DFT results

| Crystal | Space group | Case | Method | ΔEf [eV per atom] | experiment |
|---|---|---|---|---|---|
| SnNbS2 | P63/mmc | - | DFT-r2SCAN | -0.98 | - |
| CaLiBO₃ | P6₃/m | - | DFT-r2SCAN | -2.84 | - |
| BeTeCl₂ | I-4m2 | - | r2SCAN+rVV10 | -1.23 | - |
| TiCs₂As₂ | Ibam | - | r2SCAN+rVV10 | -0.84 | - |
| Pt₂TeBr₂ | I-4m2 | - | r2SCAN+D4 | -0.34 | - |
| Al2SiO5 | Pnnm | no spin | r2SCAN+rVV10 | -3.25 | Al2SiO5 (andalusite, Pnnm): formation enthalpy = -2592 kJ/mol, or -3.3574 eV/atom (298.15 K) |
| In₂LaBa | Cmmm | - | DFT-PBE | -0.47 | - |
| TlP₂N₃F₂ | P321 | - | DFT-r2SCAN | -1.21 | - |
| Na3YIn2O6 | C2/m | - | DFT-HSE06 | -2.06 | - |
| B19 AuCd | Pmma | - | r2SCAN+rVV10 | -0.22 | AuCd (phase not stated): formation enthalpy = -9.28 kcal/mol (298.15 K) |
| B2 RhY | - | - | DFT-r2SCAN | -0.87 | formation enthalpy = -152 kJ/mol, or -0.789 eV/atom (298 K, high temperature calorimetry) |
| CaBr₂ | P-3m1 | - | r2SCAN+rVV10 | -2.30 | CaBr2 (Pnnm): formation enthalpy = -161.3 kcal/mol, or -2.332 eV/atom |
| Os₂LiO₂Br₄ | Cm | - | optB86b-vdW | -0.60 | - |
| CuYbSb | P6₃/mmc | - | DFT-r2SCAN | -0.78 | - |
| Ta₄Sc₂O₂Se₁₁ | P-1 | - | DFT-PBEsol | -1.25 | - |
| Ho2MgTiO6 | P21/m | - | DFT-r2SCAN | -3.61 | - |